Computed values

We ran DFT (r2SCAN) on cubic carbon (C) in Fd3̄m (under uniaxial strain perpendicular to (110), in-plane lattice parameters fixed) and found that its volume change (at 1.2% tensile strain) is 1.2 %, its volume change (at 3% tensile strain) is 3.0 %, its volume change (at 6% tensile strain) is 6.0 %, its volume change (at 9% tensile strain) is 9.0 %, its volume change (at 12% tensile strain) is 12.0 % and its volume change (at 15% tensile strain) is 15.0 %.
When trigonal silicon dioxide (SiO₂) in P3₁21 (α-quartz type, uniaxial deformation normal to (112̄0), no lateral cell relaxation) is calculated with DFT (r2SCAN), the volume change (at 15.8% tensile strain) is 15.8 %, the volume change (at 16.5% tensile strain) is 16.5 %, the volume change (at 18% tensile strain) is 18.0 %, the volume change (at 21% tensile strain) is 21.0 %, the volume change (at 24% tensile strain) is 24.0 % and the volume change (at 27% tensile strain) is 27.0 %.
We ran DFT (r2SCAN) on InP in F-43m (in biaxial tension in (100), equal strains in the plane, free along its normal) and found that its volume change (at 12% biaxial strain) is 6.9 %, its volume change (at 14% biaxial strain) is 7.2 %, its volume change (at 16% biaxial strain) is 7.5 %, its volume change (at 18% biaxial strain) is 7.2 %, its volume change (at 20% biaxial strain) is 5.7 % and its volume change (at 22% biaxial strain) is 3.3 %.
When AlN in P63mc (wurtzite structure, under a constant hydrostatic pressure of 8 GPa, in tension along [0001], other stresses relaxed, stress and strain counted from the hydrostatic state) is calculated with DFT (r2SCAN), the volume change (at 15% tensile strain) is 11.0 %, the volume change (at 17.5% tensile strain) is 13.5 %, the volume change (at 20% tensile strain) is 16.1 % and the volume change (at 22.5% tensile strain) is 19.2 %.
We ran DFT (r2SCAN) on hexagonal tantalum mononitride (TaN) in P6̄m2 (WC-type, [0001] tension under a constant hydrostatic tensile stress of 2 GPa, other stress components relaxed, stress and strain relative to the hydrostatic state) and found that its volume change (at 15% tensile strain) is 11.5 %.
When rhombohedral LN (LiNbO₃) in R3c (LiNbO₃ prototype, [101̄0] tensile loading, all other stresses zero) is calculated with DFT (r2SCAN), the volume change (at 1% tensile strain) is 0.5 %, the volume change (at 2.5% tensile strain) is 1.4 %, the volume change (at 5% tensile strain) is 3.0 %, the volume change (at 7.5% tensile strain) is 4.7 %, the volume change (at 8.8% tensile strain) is 5.7 % and the volume change (at 10% tensile strain) is 7.1 %.
We ran DFT (r2SCAN) on cubic ruthenium monoaluminide (RuAl) in Pm3̄m ((110)[001] shear with a fixed superimposed hydrostatic pressure of 4 GPa, other stresses relaxed to their hydrostatic values, stress and strain in excess of the hydrostatic preload) (remark: run without spin, though a magnetic state lies lower at the highest stress; past the first instability in r2SCAN) and found that its volume change (at 21% shear strain) is 2.5 %, its volume change (at 24.5% shear strain) is 3.2 %, its volume change (at 28% shear strain) is 4.0 % and its volume change (at 31.5% shear strain) is 4.8 %.
We ran DFT (r2SCAN) on cubic elemental silicon (Si) in Fd3̄m (tensile axis ∥ [110], all other σij = 0) and found that its volume change (at 15% tensile strain) is 7.2 %, its volume change (at 17.5% tensile strain) is 7.9 %, its volume change (at 20% tensile strain) is 8.1 %, its volume change (at 22.5% tensile strain) is 8.0 %, its volume change (at 25% tensile strain) is 7.5 % and its volume change (at 27.5% tensile strain) is 6.4 %.
When tetragonal tungsten silicide (WSi₂) in I4/mmm (C11b, tension ∥ [110], all other σij = 0) is calculated with DFT (r2SCAN) (remark: past the first instability in r2SCAN), the volume change (at 27.5% tensile strain) is 22.7 %.
We ran DFT (r2SCAN) on cubic iridium (Ir) in Fm3̄m (under uniaxial strain perpendicular to (111), in-plane lattice parameters fixed) (remark: past the first instability in r2SCAN) and found that its volume change (at 9% tensile strain) is 9.0 %, its volume change (at 12% tensile strain) is 12.0 %, its volume change (at 15% tensile strain) is 15.0 %, its volume change (at 18% tensile strain) is 18.0 %, its volume change (at 21% tensile strain) is 21.0 % and its volume change (at 24% tensile strain) is 24.0 %.
When cubic metallic rhodium (Rh) in Fm3̄m ((111)[112̄] shear test under a steady hydrostatic tensile preload of 2 GPa, otherwise free to deform, stress and strain zeroed after preloading) is calculated with DFT (r2SCAN), the volume change (at 17.5% shear strain) is 1.3 %.
When tetragonal moly disilicide (MoSi₂) in I4/mmm (C11b structure, (110)[11̄1] shear at a constant hydrostatic pressure of 4 GPa, other stress components relaxed, stress and strain relative to the hydrostatic state) is calculated with DFT (r2SCAN), the volume change (at 21% shear strain) is 2.4 %, the volume change (at 24.5% shear strain) is 3.1 %, the volume change (at 28% shear strain) is 3.9 % and the volume change (at 31.5% shear strain) is 4.7 %.
When SiC in P63mc (4H polytype, in tension along [0001], other stresses relaxed) is calculated with DFT (r2SCAN), the volume change (at 15% tensile strain) is 14.1 %, the volume change (at 16.2% tensile strain) is 15.4 % and the volume change (at 17.5% tensile strain) is 16.7 %.
We ran DFT (r2SCAN) on cubic copper (Cu) in Fm3̄m (tensile axis ∥ [110], all other σij = 0) and found that its volume change (at 1% tensile strain) is 0.3 %, its volume change (at 2.5% tensile strain) is 0.7 %, its volume change (at 5% tensile strain) is 1.3 %, its volume change (at 6.2% tensile strain) is 1.4 %, its volume change (at 7.5% tensile strain) is 1.6 % and its volume change (at 8.8% tensile strain) is 1.6 %.
We ran DFT (r2SCAN) on an ordered alloy with titanium at a site fraction x = 1/16 on the germanium sublattice of germanium (Ge) in Fd3̄m (neutral Ge₁₅Ti supercell, space group F4̄3m, uniaxial tension along [111], all other stress components relaxed) and found that its volume change (at 15% tensile strain) is 9.3 %, its volume change (at 17.5% tensile strain) is 10.6 %, its volume change (at 18.6% tensile strain) is 11.2 % and its volume change (at 20% tensile strain) is 12.0 %.
When GaN in P63mc (wurtzite structure, in shear on (0001) along [2-1-10], other stresses relaxed) is calculated with DFT (r2SCAN), the volume change (at 21% shear strain) is -1.0 %, the volume change (at 24.5% shear strain) is -1.4 %, the volume change (at 28% shear strain) is -1.9 %, the volume change (at 31.5% shear strain) is -2.6 % and the volume change (at 35% shear strain) is -3.4 %.
When orthorhombic titanium disilicide (TiSi₂) in Fddd (C54 phase, b < a < c, (001)[010] shear, all other stress components relaxed) is calculated with DFT (r2SCAN) (remark: past the first instability in r2SCAN), the volume change (at 24.5% shear strain) is 1.2 % and the volume change (at 28% shear strain) is 1.5 %.
We ran DFT (r2SCAN) on Ru in P63/mmc (under a constant hydrostatic pressure of 8 GPa, in shear on (0001) along [1-100], other stresses relaxed, stress and strain counted from the hydrostatic state) and found that its volume change (at 1.4% shear strain) is 0.0 %, its volume change (at 3.5% shear strain) is 0.1 %, its volume change (at 7% shear strain) is 0.3 %, its volume change (at 10.5% shear strain) is 0.6 %, its volume change (at 12.2% shear strain) is 0.8 % and its volume change (at 14% shear strain) is 1.0 %.
When cubic nickel monoaluminide (NiAl) in Pm3̄m (under [110] uniaxial compressive stress) is calculated with DFT (r2SCAN), the volume change (at 0.8% compressive strain) is -0.3 %, the volume change (at 2% compressive strain) is -0.8 %, the volume change (at 4% compressive strain) is -1.3 %, the volume change (at 6% compressive strain) is -1.7 %, the volume change (at 8% compressive strain) is -1.9 % and the volume change (at 10% compressive strain) is -1.9 %.